Q: What does r2SCAN meta-GGA give for LiCr5S8 (Cm)?
A: The mean Bader basin volume (Li) is 4.0 Å³, the mean Bader basin volume (Cr) is 9.6 Å³ and the mean Bader basin volume (S) is 24.8 Å³.